Simulation summary

Q: What does r2SCAN+rVV10 give for MoTe4Br (P-1, triclinic) (1 GPa)?
A: The calculated smallest direct gap is 0.965 eV.

Q: What does GGA-PBE give for Cs2AgSbCl6 double perovskite (Fm-3m) (+3% biaxial strain in the (001) plane)?
A: The calculated smallest direct gap is 2.372 eV.

Task: estimate the HSE06@PBE result for Cd4SnSiO8 (I-4, tetragonal) (uniaxially strained by +0.75% along [001]).
Answer: calculated smallest direct gap 2.477 eV

Q: What does GLLB-SC give for KLiTa2O6 (potassium lithium tantalum oxide) (R3, rhombohedral) (+2.4% equibiaxial strain in (0001))?
A: The calculated smallest direct gap is 4.983 eV.